{"formula": "orthorhombic AgSbTe2", "sg": "Cmmm, #65", "xc": "SevenNet-l3i5 (machine-learned potential)", "elastic Debye temperature [K]": 142.5}